Calculated properties

Within r²SCAN, ZrHfC₂ (100) [I4₁/amd] is found to have a surface energy of 1.79 J/m².
Within r²SCAN, TiBi₂O₅ (010) [P1] is found to have a surface energy of 0.66 J/m².
Within r²SCAN, the (113) surface of Sr2Fe3CuAs4 [P42/mcm] is found to have a surface energy of 0.65 J/m².
CoSeS (100) [P2₁3] was studied in r²SCAN, where its surface energy equals 0.48 J/m².
Within r²SCAN, Hf₁₅Zn₁₆PbO₄₈ (101̄4) [R3] (remark: may be polar) is found to have a surface energy of 1.56 J/m².
Within r²SCAN, TiCa₃O₅ (210) [P4/mmm] is found to have a surface energy of 0.87 J/m².
Within r²SCAN, Cu₆Te₂Se (0001) [P3̄m1] is found to have a surface energy of 0.05 J/m².
Within r²SCAN, GeSeF₂ (001) [Pna2₁] (remark: may be polar) is found to have a surface energy of 0.16 J/m².
Within r²SCAN, AlRuY₂ (111) [Fm3̄m] is found to have a surface energy of 1.21 J/m².
Be₂Hg₁₆GdLiSe₂₀ (101) [P4̄] was studied in r2SCAN+rVV10, where its surface energy equals 0.37 J/m².
Within r²SCAN, Bi₂Hg₄Hf₆N₃ (001) [C2/m] is found to have a surface energy of 0.28 J/m².
Within r2SCAN+rVV10, Mg₃Cs₄GeI₁₂ (011̄5) [R3̄m] is found to have a surface energy of 0.19 J/m².
Within r2SCAN+rVV10, BiIn₈ (101̄0) [P3̄1m] (remark: perhaps lowered by a distortion) is found to have a surface energy of 0.45 J/m².
NbLi₅O₅ (110) [C2/m] was studied in r²SCAN, where its surface energy equals 0.71 J/m².
Sn₄HfMg₃I₁₈ (201) [C2] was studied in r²SCAN, where its surface energy equals 0.07 J/m².
Within r²SCAN, Al₁₄Sr₁₂O₃₂Te (100) [I4̄] is found to have a surface energy of 1.08 J/m².